formula  symmetry  system  functional  result
Cs2AuH2  P21/m  (10-2) surface  r2SCAN+rVV10  surface energy 0.23 J/m2
CsNi3Ge3  P-3m1  element: Li  r2SCAN+rVV10  mean binding energy of Li in the voids 0.38 eV; mean voltage on filling with Li 0.38 V; swelling on filling with Li 5.6 %; Li atoms taken up per formula unit 1
rhombohedral Sr2Ir5Ga2  R-3m, No. 166  -  r²SCAN  volume 18.1 Å³/atom
CdZnS2  Pmc21  -  r2SCAN+rVV10  volume 22.0 Å³/atom
orthorhombic potassium orthovanadate (K3VO4)  Pnma, No. 62  H interstitial  derived from HSE06, and from the study of a defect (r2SCAN, against HSE06's band edges)  formation energy of H⁺ at hydrogen's donor level 2.01 eV
tetragonal Zr5Ni6Sn5(105)  I-4m2, No. 119  ISPIN = 1  r²SCAN  surface energy 1.82 J/m2
orthorhombic yttrium nickelate  -  -  r²SCAN  formation energy -2.52 eV/atom
orthorhombic Nb8O(010)  Fmmm, No. 69  -  r²SCAN  surface energy 2.39 J/m2
orthorhombic BaSr2O3  Immm, No. 71  -  r²SCAN  formation energy -2.88 eV/atom
monoclinic Lu6PtGe2Si7  Pm, No. 6  -  r²SCAN  net magnetic moment 0.00 μB/atom
rhombohedral HfNbSi2N5  R3m, No. 160  -  r²SCAN  net magnetic moment 0.00 μB/atom
orthorhombic Zn2PtRu3O12  Cmmm, No. 65  -  r²SCAN  net magnetic moment 0.00 μB/atom